Simulation summary

rhombohedral Li3InF6 (R3) by DFT (PBE) → total magnetic moment per atom 0.00 μ_B/atom
K2ThO3 (C2/m) by DFT (PBE) → total magnetic moment per atom 0.00 μ_B/atom